First-principles data

* Cl⁺ fragment ion production via e⁻ + ReCl4 → ReCl3 + Cl⁺ + 2e⁻ in the gas phase: r2SCAN-D4//ωB97X-D3(BJ) (remark: not checked against measurements) thermochemical threshold energy at 0 K 16.49 eV
* amorphous ternary oxide containing indium and zinc in a mole ratio of 1 to 3, O atom (bonded to 2 In and 2 Zn; 3.42 Å from the defect) at interstitial H (charge +1; as a hydroxyl; nearest metals Zn at 2.3 Å, In at 2.7 Å, Zn at 2.7 Å, Zn at 2.8 Å and In at 2.8 Å): r2SCAN meta-GGA (remark: such values missed their lab check; a learned potential made the glass) quadrupole coupling C_Q of ¹⁷O -2.38 MHz, field-gradient asymmetry η 0.74
* amorphous phase of In-Ga-Zn-O with 2:1:2 cation stoichiometry, O atom (bonded to 1 In, 1 Ga and 1 Zn; 2.99 Å from the defect) at interstitial H (charge +1; as a hydroxyl; nearest metals Ga at 2.3 Å, Zn at 2.4 Å, Ga at 2.5 Å, Ga at 2.9 Å and In at 3.3 Å): LAK on r2SCAN geometries (remark: such values missed their lab check; a learned potential made the glass; includes a lasting rearrangement of the glass; the sign means little, as η is near 1) quadrupole coupling C_Q of ¹⁷O -2.92 MHz
* amorphous phase of In-Ga-Zn-O with 5:1:6 cation stoichiometry, Zn atom (bonded to 4 O; 3.95 Å from the defect) at an O vacancy (charge 0; the missing O was bonded to 2 In, 1 Ga and 1 Zn; nearest metals Ga at 1.6 Å, In at 1.8 Å, Zn at 2.3 Å, In at 2.7 Å and In at 3.5 Å): HSE06 on r2SCAN geometries (remark: such values missed their lab check; a learned potential made the glass) quadrupole coupling C_Q of ⁶⁷Zn -22.0 MHz
* L12 Al3Sc (space group Pm-3m), Ru on Sc's site: RPBE (remark: not checked against measurements) relaxation volume -6.0 Å³, slope of the formation energy with tensile biaxial strain in the (001) plane (minimum over orientations) 28 meV/%, slope of the formation energy with tensile biaxial strain in the (001) plane (maximum over orientations) 88 meV/%, slope of the formation energy with tensile strain under uniaxial stress along [100] (minimum over orientations) -13 meV/%, slope of the formation energy with tensile strain under uniaxial stress along [100] (maximum over orientations) 36 meV/%
* amorphous ternary oxide containing indium and gallium in a mole ratio of 1 to 2, O atom (bonded to 1 In and 3 Ga; 3.58 Å from the defect) at an O vacancy (charge 0; the missing O was bonded to 1 In and 2 Ga; nearest metals Ga at 1.6 Å, Ga at 1.7 Å, In at 2.2 Å, In at 3.3 Å and Ga at 3.5 Å): r2SCAN meta-GGA (remark: not checked against measurements; a learned potential made the glass; with the core hole its sign may differ) initial-state O 1s binding-energy shift (relative to its element's mean in the defect-free film) -0.18 eV, initial-state O 1s binding-energy shift (relative to the same atom without the defect) -0.04 eV
* silicon, palladium at a substitutional site, M_tot = 0 μ_B at q = 0, M_tot = 1 μ_B at q = -1: HSE06 hybrid DFT (remark: the spin is unsure; such energies were too low in their lab check) vertical emission energy if radiative (electron capture at charge 0) 0.10 eV, vertical photoionization energy (electron release from charge -1) 0.41 eV, vertical emission energy if radiative (hole capture at charge -1) 0.74 eV, vertical photoionization energy (hole release from charge 0) 1.04 eV
* RhSnY (space group #189), r2SCAN-relaxed structure: r2SCAN + SOC mean Fermi velocity 4.41 ×10⁵ m/s
* amorphous phase of In-Ga-Zn-O with 2:2:1 cation stoichiometry, In atom (with a share of the trapped electrons; neighbours O at 2.11, 2.17 and 2.19 Å; nearest metal In at 2.91 Å; 3.69 Å from the defect) at interstitial H (charge -1; as a hydroxyl; nearest metals Zn at 2.5 Å, Ga at 2.5 Å, In at 2.8 Å, Zn at 2.8 Å and In at 3.0 Å): HSE06 ΔSCF on r2SCAN geometries (remark: not checked against measurements; a learned potential made the glass; metals trap two of the electrons, and in HSE06 such forms are almost never as stable as charge +1; without the cell's charged background, about 0.2 eV higher per unit of positive charge) core-level In 3d binding-energy shift (relative to its element's mean in the defect-free film) -0.19 eV
* CNH adsorbed on Si/Ti-terminated Ti5Si3(0001): r2SCAN+rVV10//rev-vdW-DF2 (remark: the same calculation in rev-vdW-DF2 missed its lab check; run without spin, with rev-vdW-DF2's change with spin added; the program warned about an electronic state) formation energy (against CH4(g), NH3(g) and H2(g)) 0.33 eV
* boron nitride (space group #216), boron self-interstitial, in the q = +3 charge state: r2SCAN meta-GGA (remark: such values missed their lab check) initial-state N 1s binding-energy shift from the perfect crystal (mean over 4 atoms 1.5 Å from the defect's centre) 3.47 eV, initial-state N 1s binding-energy shift from the perfect crystal (mean over 5 atoms 3.0 Å from the defect's centre) 1.93 eV
* SiH2(NHtBu)2 adsorbed on 4H-SiC(0001), with one OH on each top Si atom, coverage 0.56 per nm², intact: rev-vdW-DF2//r2SCAN+rVV10 (remark: not checked against measurements; an idealized termination) adsorption energy (negative if bound) -0.61 eV